Calculated properties

BaK2S4Th (#10), Br substitutional on S (Br_S) (next to 2 Ba, 3 K and 1 Th), 1 out of 16
functional: DD-r2SCANH
computed gap between filled and empty levels: 0.000 eV

Ga6P2As3Sb (Pm), Si substituting for Ga (next to 1 As and 3 P), 1 in 12
functional: PBEsol
computed gap between filled and empty levels: 0.000 eV

SiSnTe2Zr2 (#115), Ta substitutional on Zr (Ta_Zr), 1 out of 8
functional: SCAN
computed gap between filled and empty levels: 0.000 eV

As4Ga7NP2 (#1), neutral Ga vacancy defect (v_Ga) (site 4 of 7), supercell size: 28 atoms
functional: PBEsol
computed gap between filled and empty levels: 0.000 eV

AsGa5InSb5 (#156), P substitutional on Sb (P_Sb) (site 1 of 5), 1 out of 20
functional: LDA
computed gap between filled and empty levels: 0.000 eV

O6Ta2Zn (#44), N substitutional on O (N_O) (site 2 of 3), 1 out of 24
functional: DSH
computed gap between filled and empty levels: 2.679 eV
net spin moment of the cell: 1 μB
largest spin moment on one atom: 0.697 μB

HgInPSe (#160), Ga substitutional on In (Ga_In), 25% Ga doping
functional: LDA
computed gap between filled and empty levels: 0.000 eV

Ge6Se8Sn, As substitutional on Se (As_Se) (site 4 of 4) in a sheet, 1 out of 16
functional: PBEsol
computed gap between filled and empty levels: 0.089 eV
computed widest gap near the Fermi level: 0.224 eV

AlN7Sc5Y (#8), C substitutional on N (C_N) (site 2 of 7), 1 out of 14
functional: LDA
computed gap between filled and empty levels: 0.000 eV

MgCrO4 (C2/m), neutral O vacancy (site 2 of 5), 24-atom cell
functional: PBEsol
computed gap between filled and empty levels: 0.358 eV

CaSnO3 (Pnma), Fe substituting for Sn, 1 in 8
functional: PBEsol
computed gap between filled and empty levels: 0.345 eV

HfN2OZr (#107), neutral O vacancy defect (v_O), supercell size: 25 atoms
functional: DD-r2SCANH
computed gap between filled and empty levels: 1.967 eV

6H-CSi, Ge substitutional on C (Ge_C) (site 1 of 3), 16.7% Ge doping
functional: mBJ
computed gap between filled and empty levels: 0.000 eV

wurtzite AsGa, Ni substitutional on Ga (Ni_Ga), 1 out of 18
functional: PBEsol
computed gap between filled and empty levels: 0.000 eV

AlGa2In3Sb6 (#3), Pb substitutional on Ga (Pb_Ga), 1 out of 4
functional: r2SCAN
computed gap between filled and empty levels: 0.000 eV

Hg5ZnSeTe5 (P1), neutral Zn-on-Hg antisite (site 3 of 5), 36-atom cell
functional: HSE06
computed gap between filled and empty levels: 0.140 eV